## zircon-type HfSiO4, Sn substitutional on Hf (SnHf), total magnetic moment 0 μB for q = 0 and 1 μB for q = -1
r2SCAN results
remark: one charge is never the lowest (negative U)
configuration coordinate displacement ΔQ for the 0/-1 transition: 1.97 amu^½ Å
maximum atomic displacement between charge states 0 and -1: 0.12 Å

## CrBr(H2O)5²⁺ (aq), geometry: octahedral, multiplicity: 4
ωB97M-V/SMD//B3LYP-D4 with no outer waters results
IAO-derived charge on the chromium atom: 1.50 e
Br ligand charge (IAO): -0.54 e
mean IAO fragment charge per aquo ligand: 0.21 e
most positive IAO partial charge among the hydrogen atoms: 0.454 e
atomic spin population of chromium: 2.96

## aqueous [Cr(C2HO4)(H2O)4]²⁺, octahedral, quartet, ligand bound by 2 carboxyl O, protonated at carboxyl O; ligand, in any protonation state: oxalate
B3LYP-D4/C-PCM with no outer waters results
minimum Cr–O_carboxyl bond distance: 1.948 Å
greatest interatomic distance between chromium and a carboxyl oxygen bonded to it: 2.013 Å
shortest Cr–O(aqua) bond length: 1.996 Å
greatest chromium–oxygen bond length to an aqua ligand: 2.008 Å

## orthorhombic (Pca2_1) ZrO2(001) ferroelectric capacitor with Cr(110) electrodes at zero bias, 8 cation planes thick, bcc Cr strained to fit the film, abrupt single-domain model, polarization counted from cubic fluorite, at the interface that the polarization points away from
r2SCAN+rVV10 results
remark: not checked against measurements
film–electrode spacing, measured from the outermost cations to the first electrode plane: 2.66 Å
out-of-plane buckling of the electrode's atomic layer adjacent to the film: 0.35 Å
total Bader charge in the interface-side half of the electrode slab: 3.67 e/nm²
⟨q_Bader⟩ of the film's outermost O atoms: -1.30 e
maximum vertical offset Δz of the film's O from its outermost cations (positive toward the electrode): 1.47 Å